Calculated properties

Calculations on atomic oxygen on the bare Nb(110) surface (surface concentration 0.81E14 cm-2) with vdW-DF2 yield a shortest bond from adsorbate O to surface Nb of 2.08 Å.